PBEsol on HSE06 geometries gives the vacancy-vacancy pair (v_B–v_N) in hexagonal boron nitride (at the measured lattice, charge -1, spin 1/2, about C2v symmetry, nucleus: N with 3 B at 1.44 to 1.50 Å, 2.48 Å from the atom with the most spin, mean of 2 alike) an isotropic ¹⁴N hyperfine coupling a of 8.88 MHz, an axial ¹⁴N hyperfine coupling b (A∥ = a + 2b) of 1.35 MHz, a quadrupole coupling eQVzz/h of ¹⁴N of 0.22 MHz and a net spin on the atom (in its Voronoi cell) of 0.022 electrons.
transition-state theory on r²SCAN+rVV10 gives one H2O molecule in Si27C18O45H54 model of porous organosilicate glass (SiCOH) with two methyls for every three silicon atoms (diffusion bottleneck in a single cell, its center 2.07 Å from the closest atom of the guest-free glass, closest contact d(H–O) = 1.98 Å) (remark: this method missed its lab check on average over such films; the glass is a bond-switching model; uncertain by an order of magnitude or more; a real film may be far more permeable) a log10 of the permeability in mol/(m s Pa) (that cell's, dilute gas, 200 °C) of -12.6 and a log10 of the permeability in mol/(m s Pa) (that cell's, dilute gas, 400 °C) of -13.3.
r²SCAN-D4//ωB97X-D3(BJ) predicts that the gas-phase electron–SiCl(OSiH3) collision process yielding the Si(OSiH3)⁺ fragment ion, a neutral Cl atom and 2 free electrons (remark: not checked against measurements) has a thermochemical threshold energy at 0 K of 11.06 eV.
r²SCAN+rVV10 gives the reaction aniline → NHPh* + H* (by N-H scission) on amino-functionalized HfO2(001) (monoclinic phase, μ-NH2 coverage 3.8/nm², μ-OH coverage 3.8/nm²) (slab cell with a surface area of 1.06 nm²) (remark: not checked against measurements; the slab has a lower form) a reaction energy (from the separated reactants to the adsorbed products) of -0.46 eV.
rev-vdW-DF2 predicts that Mo-doped Ti(0001) (one substitutional dopant, site 2.2 Å below the surface) (remark: this method missed its lab check on pure metals; magnetic, but relaxed without spin; reference state: run without spin, though it may be magnetic) has a segregation energy (from the like site 4.5 Å deep, negative if this site is favored) of -0.05 eV.
transition-state theory on r²SCAN+rVV10 gives the reaction SiH2Cl2(g) → SiH2Cl* + Cl* (dissociative adsorption) at the two atoms of one dimer (bare Si and bare Si) on Si(001)-2×1 with H background coverage around the reaction site and one Sb atom just beneath that site (lateral cell area of 2.36 nm²) (remark: this method missed its lab check on barriers) a log10 of the rate of crossing the barrier in s⁻¹ (from the gas at 1 Torr, per free site, 400 °C) of 1.0, a log10 of the rate of crossing the barrier in s⁻¹ (from the gas at 1 Torr, per free site, 600 °C) of 1.2, a log10 of the rate of crossing the barrier in s⁻¹ (from the gas at 1 Torr, per free site, 800 °C) of 1.3, a log10 of the rate of crossing the barrier in s⁻¹ (from the gas at 1 Torr, per free site, 1000 °C) of 1.4, a log10 of the rate constant of crossing the barrier in s⁻¹ (from the adsorbed state, 400 °C) of 9.5 and a log10 of the rate constant of crossing the barrier in s⁻¹ (from the adsorbed state, 600 °C) of 10.0.
LAK + Boltzmann transport with a constant mean free path gives Ti4P3 (space group I-43d) (r2SCAN structure) (remark: the same calculation in r2SCAN missed its lab check) an ordinary weak-field Hall coefficient at 295 K (negative if electron-like) of -3.39 ×10⁻¹⁰ m³/C.
rev-vdW-DF2//r²SCAN+rVV10 gives trimethylchlorosilane adsorbed on clean AlN(10-10) (not dissociated, surface concentration 1.08E14 cm-2) (remark: not checked against measurements; at best metastable, as a reacted form is lower in r2SCAN+rVV10) an adsorption energy (negative if bound) of -0.96 eV.
rev-vdW-DF2 predicts that an ordered monolayer of the alkyne C14H26 (R-C≡CH → RCC* + ½ H2, R = dodecyl) on clean TiN(100) surface (areal density 3.2 nm⁻², 2-molecule supercell) (remark: this kind of calculation missed its lab check) has a monolayer thickness (from the uncoated surface's top atom to the molecules', not counting H) of 10.8 Å.
HSE06 gives 2:1:2 amorphous In-Ga-Zn oxide (In:Ga:Zn atomic ratio) (remark: a learned potential made the glass) a share of the lowest empty state on In of 26 %, a share of the lowest empty state on Ga of 7 %, a share of the lowest empty state on Zn of 17 % and a share of the lowest empty state on O of 50 %.
LC-ωPBE-D3(BJ)/SMD//B3LYP-D4 predicts that the aqueous reaction SiF2(NH2)(N(SiH3)2) + H3PO4 → SiF2(NH2)(OP(O)(OH)2) + SiH3(NHSiH3) (in pure water, 1 M undissociated molecules, continuum solvation only) (remark: checked against only a few measurements) has a Gibbs energy of reaction at 25 °C of -24.3 kJ/mol.
r²SCAN predicts that the gallium-hydrogen pair (Ga_Si–H_i) in 4H-carborundum (4H polytype, charge 0, C1 symmetry, local vibrational mode: the highest of 3, mainly a stretch of C-H) has a share of the mode's kinetic energy (on the defect's H) of 0.93, a share of the mode's kinetic energy (on a C 1.10 Å from the defect's H) of 0.07 and an angle of the motion from the c axis (for the defect's H) of 86 degrees.